Zr2Al3Ni in R-3m by PBEsol → electronic DOS in a window of about ±0.2 eV centered on the Fermi energy 0.998 states/eV per atom
IrNiFe2Ag3 in Cm by HSE06 → electronic DOS in a window of about ±0.2 eV centered on the Fermi energy 0.300 states/eV per atom, spin polarisation in the vicinity of the Fermi level -24.59 %, largest atomic spin magnetic moment 3.533 μ_B
TaWN in P4/nmm, No. 129 by HSE06 → electronic DOS in a window of about ±0.2 eV centered on the Fermi energy 0.189 states/eV per atom
Sc₂AlCo₃ in R3̄m, No. 166, lattice fixed to that of Sc₂FeCo₃ by PBEsol+SOC → electronic DOS in a window of about ±0.2 eV centered on the Fermi energy 1.385 states/eV per atom
VNi₆Si in P4/mmm, No. 123, uniaxial strain ∥ [100]: +1.6% by PBEsol → electronic DOS in a window of about ±0.2 eV centered on the Fermi energy 0.772 states/eV per atom, energy difference ΔE with respect to the unstrained lattice 1.780 meV atom⁻¹, stress along the uniaxial loading direction (positive for tension) 3.451 GPa
Sr₂RhZnN in P4/mmm, No. 123 by WC → electronic DOS in a window of about ±0.2 eV centered on the Fermi energy 0.414 states/eV per atom, Hill shear modulus 41.17 GPa, E_VRH 105.8 GPa, single-crystal elastic constant C11 137.5 GPa, single-crystal elastic constant C12 21.76 GPa, single-crystal elastic constant C13 44.71 GPa
SnS in Amm2, No. 38 by EV93 → electronic DOS in a window of about ±0.2 eV centered on the Fermi energy 0.043 states/eV per atom
TiWS₃Se in R3m, No. 160 by r2SCAN+D3(BJ) → electronic DOS in a window of about ±0.2 eV centered on the Fermi energy 0.354 states/eV per atom, Hill shear modulus 32.68 GPa, E_VRH 81.46 GPa, single-crystal elastic constant C11 194.9 GPa, single-crystal elastic constant C12 57.15 GPa, single-crystal elastic constant C13 11.67 GPa